Computed values

With r²SCAN, we obtain for Sr4InP (#123) a mean imaginary part of the interband dielectric function from 800 to 2500 nm of 7.5.
Calculations on BaAlSi (#194) with r²SCAN yield an interband ε2 at 0.5 eV of 1.4, an interband ε2 at 0.75 eV of 2.1, an interband ε2 at 1 eV of 13, an interband ε2 at 1.25 eV of 10, an interband ε2 at 1.5 eV of 5.6 and an interband ε2 at 2 eV of 10.
With r²SCAN, we obtain for PtSi2 (#58) a bulk modulus B0 of 161 GPa.
Calculations on Ti4FeCu (P4/mmm) with r²SCAN yield a color coordinate L* of 81, an a* coordinate in CIELAB color space of 0.00, a CIELAB b* of 3 and a metric chroma C*ab of 3.